Cr at the Σ17 (530)[001] STGB in bcc Mo (Mo substitutional site, 0.5 Å off the boundary plane, 1 solute/0.87 nm²) was studied in DFT-r2SCAN (remark: this method missed its lab check), where its segregation energy ΔE_seg from a bulk Mo substitutional site (negative if bound) equals -0.41 eV.